First-principles data

Q: What does r²SCAN give for H_i in a-In-La-O (In:La = 5:1) (-1 charge state, OH with O bonded to In (2.15 Å) and La×2 (2.59/2.66 Å), d(H···O) = 2.94 Å to the next O) (remark: a learned potential made the glass; this method's wavenumbers just missed their lab check)?
A: The ν_O-H (harmonic) is 3746 cm⁻¹, the interatomic distance of the O–H bond is 0.963 angstrom and the QTAIM charge of H is 0.54 e.

Task: estimate the r²SCAN result for amorphous indium tin zinc oxide (In:Sn:Zn = 3:1:2 in atomic ratio) with interstitial hydrogen (+1 charge state, OH with O bonded to Zn (1.99 Å) and In×2 (2.23/2.26 Å), d(H···O) = 1.72 Å to the next O) (remark: a learned potential made the glass; this method's wavenumbers just missed their lab check).
Answer: ν_O-H (harmonic) 3063 cm⁻¹, interatomic distance of the O–H bond 0.999 angstrom and QTAIM charge of H 0.61 e

Q: What does r²SCAN give for amorphous indium aluminum zinc oxide (In:Al:Zn = 3:1:2 in atomic ratio) with interstitial hydrogen (charge +1, hydroxyl O bonded to In at 2.25, 2.26 and 2.42 Å, next O at 1.96 Å from H) (remark: a learned potential made the glass; this method's wavenumbers just missed their lab check)?
A: The ν_O-H (harmonic) is 3386 cm⁻¹, the interatomic distance of the O–H bond is 0.984 angstrom and the QTAIM charge of H is 0.60 e.

Task: estimate the r²SCAN result for H_i in a-In-Si-O (In:Si = 5:1) (charge +1, H bonded to an O whose In neighbours lie at 2.05 and 2.15 Å, next O at 1.64 Å from the H) (remark: a learned potential made the glass; this method's wavenumbers just missed their lab check).
Answer: ν_O-H (harmonic) 3102 cm⁻¹, interatomic distance of the O–H bond 0.995 angstrom and QTAIM charge of H 0.61 e

Q: What does r²SCAN give for H_i in a-In-Sn-O (In:Sn = 1:1) (H in a hydroxyl, charge state q = -1, hydroxyl O attached to Sn at 2.04 Å and to In at 2.13 Å, next O 1.57 Å from this H) (remark: a learned potential made the glass; this method's wavenumbers just missed their lab check)?
A: The ν_O-H (harmonic) is 2979 cm⁻¹, the interatomic distance of the O–H bond is 1.002 angstrom and the QTAIM charge of H is 0.64 e.

Task: estimate the r²SCAN result for amorphous indium tin zinc oxide (In:Sn:Zn = 4:1:1 in atomic ratio) with interstitial hydrogen (-1 charge state, OH with O bonded to In×2 (2.21/2.23 Å) and Zn (2.25 Å), d(H···O) = 1.76 Å to the next O) (remark: a learned potential made the glass; this method's wavenumbers just missed their lab check).
Answer: ν_O-H (harmonic) 3456 cm⁻¹, interatomic distance of the O–H bond 0.978 angstrom and QTAIM charge of H 0.60 e

Task: estimate the r²SCAN result for H_i in a-In-W-O (In:W = 14:1) (charge -1, as a hydroxyl whose O is bonded to In at 2.24 Å, In at 2.34 Å, In at 2.49 Å, In at 2.63 Å, with the next O 2.32 Å from H) (remark: a learned potential made the glass; this method's wavenumbers just missed their lab check).
Answer: ν_O-H (harmonic) 3695 cm⁻¹, interatomic distance of the O–H bond 0.969 angstrom and QTAIM charge of H 0.59 e

Task: estimate the r²SCAN result for amorphous indium gallium magnesium oxide (In:Ga:Mg = 1:1:1 in atomic ratio) with interstitial hydrogen (+1 charge state, OH with O bonded to Mg×2 (2.00/2.00 Å) and In (2.22 Å), d(H···O) = 1.85 Å to the next O) (remark: a learned potential made the glass; this method's wavenumbers just missed their lab check).
Answer: ν_O-H (harmonic) 3486 cm⁻¹, interatomic distance of the O–H bond 0.975 angstrom and QTAIM charge of H 0.58 e